First-principles data

Calculations on the point defect Ir_{Si} in Si2CN4 (Aea2) (atoms exchanged with reservoirs of the pure elements) with rev-vdW-DF2 with HSE06 band edges (remark: not checked against measurements) yield an energy of defect formation with the Fermi level at the gap centre of 6.92 eV and a favoured charge state with the Fermi energy at the middle of the band gap of -1 e.